Compound	Space group	Case	Method	Remark	Result	experimental value
MnSe2	P-3m1, trigonal	-	DFT-LDA	-	N(E) within ~0.2 eV of EF 0.685 states/eV per atom; Fermi-surface average of vF 3.281 10⁵ m/s; spin polarisation in the vicinity of the Fermi level -37.27 %; maximum local spin moment 2.326 μB; E_MCA (positive: easy axis, negative: easy plane) -0.016 meV per atom; uniaxial magnetocrystalline anisotropy constant Ku (positive for easy axis) -0.140 MJ/m³	MnSe2 (cubic, Pa-3): ordered moment 5 μB (for Mn, 4.2 K)
In4NPSb2	R3m	+3% biaxial strain in the (0001) plane, other dimensions held	DFT (r2SCAN)	-	N(E) within ~0.2 eV of EF 0.122 states/eV per atom; energy relative to the unstrained structure 16.56 meV per atom; direction-averaged in-plane stress σip (positive for tension) 3.147 GPa	-
Mo2TaTe6	P-6m2, hexagonal	-	DFT-LDA	-	N(E) within ~0.2 eV of EF 0.356 states/eV per atom	-
Pd3CoHf2Ge3	Amm2, orthorhombic	on the lattice of Ti2CoPd3Ge3	hybrid DFT (HSE06)	-	N(E) within ~0.2 eV of EF 0.382 states/eV per atom; spin polarisation in the vicinity of the Fermi level 2.27 %; maximum local spin moment 2.035 μB	-
Au3Cu2	P-3m1	+1.2% uniaxial strain along [11-20]	DFT (PBEsol)	-	N(E) within ~0.2 eV of EF 0.323 states/eV per atom; uniaxial stress (tension positive) -0.678 GPa	-
CaCu5-type Ni5La	-	-	DFT-LDA	-	N(E) within ~0.2 eV of EF 1.206 states/eV per atom; maximum local spin moment 0.000 μB	-
Sr2Cu2Al	R-3m	-2.4% biaxial strain in the (0001) plane	HSEsol	-	N(E) within ~0.2 eV of EF 0.502 states/eV per atom	-
Zn2Rh3Ba	P6/mmm, hexagonal	-2.4% biaxial strain in the (0001) plane	hybrid DFT (HSE06)	doubtful: the average over energy may be far from the value at the Fermi level itself, and can even change the other way	N(E) within ~0.2 eV of EF 0.403 states/eV per atom	-
body-centered tetragonal In	-	+2% uniaxial strain along [001]	AM05	-	N(E) within ~0.2 eV of EF 0.428 states/eV per atom; Fermi-surface average of vF 15.47 10⁵ m/s	-
Ag2Au2Sn	P3m1	on the lattice of In2Au2Sn	DFT (r2SCAN)	doubtful	N(E) within ~0.2 eV of EF 0.350 states/eV per atom	-
HfRh5	Cmmm	at 8 GPa	LDA (VWN)	-	N(E) within ~0.2 eV of EF 1.105 states/eV per atom	-
Cu2NiAl3	P4/mmm	-	DFT (PBEsol)	-	N(E) within ~0.2 eV of EF 0.211 states/eV per atom	-
CrC2	P6/mmm, hexagonal	on the lattice of CrB2	DFT (r2SCAN)	-	N(E) within ~0.2 eV of EF 0.368 states/eV per atom; Fermi-surface average of vF 5.559 10⁵ m/s; spin polarisation in the vicinity of the Fermi level 9.04 %; maximum local spin moment 2.759 μB	-
Ti4MoN5	I4/mmm, tetragonal	on the lattice of HfTi4N5	DFT (PBEsol)	-	N(E) within ~0.2 eV of EF 0.459 states/eV per atom; Hill-averaged shear modulus GH 151.3 GPa; Young's modulus (Voigt–Reuss–Hill average) 380.5 GPa; stiffness matrix element C11 477.5 GPa; stiffness matrix element C12 199.8 GPa; stiffness matrix element C13 112.7 GPa	-
RhV3Hf2	R-3m, rhombohedral	-1% biaxial strain in the (0001) plane	hybrid DFT (HSE06)	-	N(E) within ~0.2 eV of EF 0.311 states/eV per atom; energy relative to the unstrained structure 2.919 meV per atom; direction-averaged in-plane stress σip (positive for tension) -2.826 GPa	-
PdMnYP2	I-4m2, tetragonal	on the lattice of YMnNiP2	PBEsol+SOC	-	N(E) within ~0.2 eV of EF 0.521 states/eV per atom	-
WPt2Se3Te3	Cm	at 4 GPa	r2SCAN+SOC	-	N(E) within ~0.2 eV of EF 0.597 states/eV per atom	-
Co3N	P6322	-0.5% biaxial strain in the (11-20) plane	vdW-DF2	-	N(E) within ~0.2 eV of EF 1.301 states/eV per atom; spin polarisation in the vicinity of the Fermi level -35.24 %; maximum local spin moment 0.696 μB	-
RhNiTi4	P4/mmm, tetragonal	-2% biaxial strain in the (001) plane	DFT (PBEsol)	doubtful: the average over energy may be far from the value at the Fermi level itself, and can even change the other way	N(E) within ~0.2 eV of EF 0.681 states/eV per atom	-
CuRh5	P-3m1, trigonal	-	hybrid DFT (HSE06)	-	N(E) within ~0.2 eV of EF 0.846 states/eV per atom	-
Pd2YP2	P4/nmm, tetragonal	-	DFT (PBEsol)	-	N(E) within ~0.2 eV of EF 0.281 states/eV per atom	-
ZnSbAs	P3m1, trigonal	-3% biaxial strain in the (0001) plane	optPBE-vdW	-	N(E) within ~0.2 eV of EF 0.370 states/eV per atom; Fermi-surface average of vF 9.283 10⁵ m/s; energy relative to the unstrained structure 11.88 meV per atom; direction-averaged in-plane stress σip (positive for tension) -2.836 GPa	-
Ga2Ag2Eu	I4/mmm, tetragonal	-	BEEF-vdW	-	N(E) within ~0.2 eV of EF 1.030 states/eV per atom; spin polarisation in the vicinity of the Fermi level 38.66 %; maximum local spin moment 6.619 μB	-
Au3Hf5	P4/mmm, tetragonal	-	DFT (r2SCAN)	-	N(E) within ~0.2 eV of EF 0.641 states/eV per atom; Hill-averaged shear modulus GH 46.16 GPa; Young's modulus (Voigt–Reuss–Hill average) 125.2 GPa; stiffness matrix element C11 202.2 GPa; stiffness matrix element C12 98.77 GPa; stiffness matrix element C13 133.7 GPa	-